With GGA-PBEsol, we obtain for GaAlMgS$_{2}$Se$_{2}$ (space group P1, triclinic) a volume of 23.3 Å³/atom.
With r²SCAN, we obtain for a Sb-on-As substitution (site 3 of 5) in Al$_{2}$B$_{4}$PAs$_{5}$ (space group Cm, monoclinic) (1 in 15) a lattice constant a of 13.14 Å, a lattice constant b of 3.553 Å, a lattice constant c of 8.767 Å, a mean distance from the doped site to its 4 nearest neighbours of 2.247 Å and a change in volume per atom of 1.635 %.
With SevenNet-l3i5 (machine-learned potential), we obtain for an Ag-on-Mg substitution in ZnAu$_{3}$Sc$_{2}$Mg$_{2}$ (space group P-4m2, tetragonal) (1 in 8) a substitution energy of 0.50 eV.
With HSE, we obtain for a Ge-on-Si substitution (next to 6 Ti) in Ti$_{5}$WC$_{4}$Si$_{2}$ (space group P3m1, trigonal) (1 in 8) a density of states within about 0.4 eV of the Fermi level of 0.230 states/eV per atom.